Calculated properties

| Compound | Space group | Method | Volume [Å³/atom] |
|---|---|---|---|
| YNiBC | P4/nmm | DFT (PBEsol) | 11.8 |